First-principles data

Compound; System; Theory; Remark; Result
B1-phase AlN with Sc occupying 50% of cation sites; stress-free, Al24Sc24N48 SQS supercell, one configuration; LDA; -; a 4.248 Å
wurtzite Al0.67Sc0.33N alloyed with B at 16.7% of the cation sites; (0001) film, 0% epitaxial strain, one Al24Sc16B8N48 SQS supercell; r2SCAN+rVV10; not checked against measurements; "a 3.218 Å; unit-cell parameter c 4.843 Å"